Computed values

| crystal | case | method | remark | result |
|---|---|---|---|---|
| two-atom system of uncharged P and Sr in free space | lowest electronic state found, head-on collision, vs. center-of-mass energy | scalar-relativistic MP2 | not checked against measurements | closest-approach distance at 1 eV 2.083 Å; closest-approach distance at 3 eV 1.905 Å; closest-approach distance at 10 eV 1.627 Å; closest-approach distance at 30 eV 1.342 Å; closest-approach distance at 100 eV 1.048 Å; closest-approach distance at 300 eV 0.768 Å |
| gas-phase dissociation ZrCl3(OMe)⁻ → ZrCl3 + OCH3⁻ | - | ωB97M-V//ωB97X-D3(BJ) | not checked against measurements | 0 K dissociation energy 4.52 eV |
| the gas-phase abstraction Ru(EtCp)(dmpd) + H → Ru(cyclo[C(CH2CH2)CHCHCHCH])(dmpd) + H2 | dmpd: 2,4-dimethylpentadienyl | ωB97X-D3(BJ) | - | Hirshfeld partial charge on the Ru atom of the first product 0.38 e; new H-H bond length (product 2) 0.76 Å; Mayer BO (new H-H bond, product 2) 1.00 |
| clean TiN(100) vs. amorphous Si3N4 (4.3 NH2/nm², 4.3 NH/nm²) | initial uptake of SiH2I2 after the inhibitor butanethiol (100 Pa; a layer with a one-molecule gap in each cell wherever it stays), p_precursor = 10 Pa | transition-state theory on r²SCAN+rVV10 (no better than guessing on published processes) | this method missed its lab check on sticking probabilities; first steps on ideal surfaces, not a film's selectivity; one patch of a glass that a learned potential made; the limits are for a further step that takes 1 s or no time; the slab has a lower form; this approach missed its lab check on selectivity; uptake on TiN(100) is rough | lower limit of the base-10 logarithm of the rate of uptake on TiN(100) relative to that on Si3N4 at 250 °C -10.3; lower limit of the base-10 logarithm of the rate of uptake on TiN(100) relative to that on Si3N4 at 400 °C -10.5; lower limit of the base-10 logarithm of the rate of uptake on TiN(100) relative to that on Si3N4 at 550 °C -10.5; upper limit of log10 of the uptake rate on TiN(100) over that on Si3N4 at 250 °C -4.8; upper limit of log10 of the uptake rate on TiN(100) over that on Si3N4 at 400 °C -3.5; upper limit of log10 of the uptake rate on TiN(100) over that on Si3N4 at 550 °C -2.6 |
| antipolar orthorhombic (Pbca) HfO2 doped with 6.25 cat.% Ti | ε_xx = ε_yy = -1% referred to the polar phase's (001) plane, this phase's own lowest-energy orientation, one SQS realization, Hf30Ti2O64 | DFT-LDA | not checked against measurements | shortest pseudocubic lattice parameter 4.908 Å; pseudocubic lattice parameter b_pc, with a_pc ≤ b_pc ≤ c_pc 5.009 Å; largest pseudocubic lattice parameter 5.118 Å |
| acac* + NH3* → Hacac* + NH2* on Pt(111) | Hacac: acetylacetone (enol), acac: acetylacetonate | harmonic transition-state theory on RPBE//rev-vdW-DF2 | the barrier may be too low, as DFT didn't follow the whole path | log₁₀(k_1/s⁻¹), forward step, per site with θ = 1 for each adsorbed reactant, T = 200 °C 1.0; log₁₀(k_1/s⁻¹), forward step, per site with θ = 1 for each adsorbed reactant, T = 300 °C 3.0; log₁₀(k_1/s⁻¹), forward step, per site with θ = 1 for each adsorbed reactant, T = 400 °C 4.3; lg(k_rev/s⁻¹) at 300 °C, site-normalised, unit coverages 8.3 |
| gallium zinc oxide (amorphous, 2 Ga per 1 Zn) | Ga atom (bonded to 4 O at 1.81 to 1.88 Å), defect-free, melt-quenched sample 1 | r²SCAN with semicore states | such values missed their lab check; a learned potential made the glass | quadrupole interaction constant C_Q of the ⁷¹Ga nucleus 12.0 MHz |
| amorphous HfO2 with 6.7 OH/nm² | reaction OH* + AcOH → OAc* + H2O (AcOH = acetic acid), 1.19 nm² supercell | r²SCAN+rVV10 | not checked against measurements; one patch of a glass that a learned potential made | energy of the adsorbed products relative to the separated reactants -1.20 eV; energy of the separated products relative to the separated reactants -0.66 eV; desorption energy of the gaseous by-product 0.53 eV |
| rutile-structured TiO2 | (001) film biaxially strained by +0.5%, P42/mnm structure, indexed on the parent rutile cell with a ≤ b, single domain, clamped at constant strain, 0 K | DFT-LDA | the same calculation in r2SCAN+rVV10 missed its lab check; undoped rutile TiO2 comes out much too soft | out-of-plane differential permittivity averaged over fields from −1 to +1 MV/cm 298; P(1 MV/cm) − P(0) along the film normal 26.33 μC/cm2; energy density ∫E dP on charging to 1 MV/cm along the surface normal 11.36 J/cm³ |
| bond scission in a free ZnH(OH) molecule to form ZnH and OH | - | B2GP-PLYP-D3(BJ)//ωB97X-D3(BJ) | not checked against measurements | BDE(0 K) 4.35 eV |
| IrSi(011) surface step from IrCl3* + SiCl3* to IrCl2* + SiCl4* (terminating layer Si, crystal axes b < a < c) | - | rev-vdW-DF2 | this method missed its lab check; a bond is so stretched that an adsorbate may be little more than its pieces; the barrier may be far too high, as the path may not begin at the reactant's lowest pose; the path may not begin at the reactant's pose; further bonds break past the saddle | activation energy relative to the separately adsorbed reactants 1.53 eV |
| (100) ScF3 at the fivefold site | reaction Sc(HCOO)3* → Sc vacancy + Sc(HCOO)3(g) at a top Sc atom (originally bonded to 5 F), 1.62 nm² surface cell | rev-vdW-DF2//r²SCAN+rVV10 | not checked against measurements; a state may be metastable; the vacancy's form may be peculiar to r2SCAN+rVV10 | E_des(etch product) 5.24 eV |